Simulation summary

| formula | case | functional | remark | bond length Cl-Ta [Å] | hydrogen-bond length from H to its acceptor (accepted from O) [Å] | height above the adsorbate-free surface's top heavy atom [Å] |
|---|---|---|---|---|---|---|
| amorphous HfO2 with 6.7 OH groups/nm² | Cl atom (in Cl4Ta; bonded to Ta; accepting an H bond from O) of the adsorbed product of the step O-H* + TaCl5 → O-TaCl4* + HCl, at a coverage of 0.84/nm² | r²SCAN+rVV10 | one small patch, and a learned potential made the glass; the product may have lower forms | 2.50 | 2.18 | 0.5 |